Computed values

* CoRuSi4 in R-3m: MACE-MPA-0 (machine-learned potential) (remark: doubtful: it relaxed to a cell whose proportions differ from the given one's by over 8%) formation enthalpy -0.36 eV/atom
* Ti2NF2I in Pmmm: DFT-LDA (remark: doubtful: it includes the strain energy of another functional's geometry) formation enthalpy -2.27 eV/atom
* wurtzite cadmium monosulfide in P63mc: DFT-LDA formation enthalpy -0.69 eV/atom [expt.: formation enthalpy = -161.9 kJ/mol (single crystal, 298 K)]
* Pb3Ge2Te5 in R-3m: PET-OMat-S (machine-learned potential) formation enthalpy -0.26 eV/atom
* Pb3ZrSn2O9 in P-3m1: GGA-PBE formation enthalpy -1.74 eV/atom
* Hg3Ni4Si3 in Pm: DFT-LDA formation enthalpy -0.18 eV/atom
* Mn3NiTe4 in C2/m: DFT-LDA formation enthalpy 0.02 eV/atom
* ZrV4N5 in I4/mmm: GGA-PBE (remark: doubtful: it includes the strain energy of another functional's geometry) formation enthalpy -1.09 eV/atom
* GaSc5Y2N8 in C222: GGA-PBEsol formation enthalpy -1.71 eV/atom
* Zr3Ta5C8 in R-3m: MACE-MPA-0 (machine-learned potential) formation enthalpy -0.78 eV/atom
* HfZrSiN in R3m: RPBE (remark: doubtful: it includes the strain energy of another functional's geometry) formation enthalpy -1.01 eV/atom
* Ti2CaBaO6 in Cm: SevenNet-l3i5 (machine-learned potential) formation enthalpy -3.09 eV/atom
* Ta5Zr2C7 in C2/m: GGA-PBEsol formation enthalpy -0.78 eV/atom
* AlNiIrRu in R3m: GGA-PBE formation enthalpy -0.14 eV/atom
* ordered Sn0.5Ge0.5Se2, atomically thin sheet: GGA-PBE (remark: doubtful: it includes the strain energy of another functional's geometry) formation enthalpy -0.20 eV/atom
* Co2MgK3F9 in P4/mmm: PBE+U formation enthalpy -2.95 eV/atom
* Hf3V2Se8Te2 in P3m1: PBE+D3(BJ) formation enthalpy -0.92 eV/atom
* Al3VO6 in R3: GGA-PBE formation enthalpy -2.77 eV/atom
* PtSnSe4 in P2/m: PBE+D3(BJ) formation enthalpy -0.39 eV/atom
* InAgSSe in Cc: PET-OMat-S (machine-learned potential) formation enthalpy -0.44 eV/atom
* WPdBa2O6 in Fm-3m: DFT-LDA (remark: doubtful: it includes the strain energy of another functional's geometry) formation enthalpy -2.47 eV/atom
* BaH2 (barium dihydride) in P42/mnm: r2SCAN meta-GGA formation enthalpy -0.46 eV/atom [expt.: BaH2 (Pnma): formation enthalpy = -40.8 kcal/mol (298 K)]
* In4Ni3Pt in R3: WC (remark: doubtful: it includes the strain energy of another functional's geometry) formation enthalpy -0.16 eV/atom
* Fe4NiCo3 in Im-3m: GGA-PBE formation enthalpy -0.02 eV/atom
* RuLaKO4 in I4mm: r2SCAN meta-GGA formation enthalpy -2.16 eV/atom
* MgLi4GeO4 in C2/m: r2SCAN meta-GGA (remark: doubtful: it includes the strain energy of another functional's geometry) formation enthalpy -1.83 eV/atom
* spinel tritin tetranitride: r2SCAN+D3(BJ)+SOC formation enthalpy 0.01 eV/atom
* Al3Y2BN6 in P3m1: GGA-PBE formation enthalpy -0.92 eV/atom
* MgZnSe2 in R3m: GGA-PBE formation enthalpy -0.97 eV/atom
* InVO4 (indium orthovanadate) in Cmmm: GGA-PBE formation enthalpy -1.85 eV/atom
* Zn2Si2Se3Te3 in Cm: DFT-LDA formation enthalpy -0.11 eV/atom
* NiHfSi4 in R-3m: SCAN (remark: doubtful: it includes the strain energy of another functional's geometry) formation enthalpy -0.33 eV/atom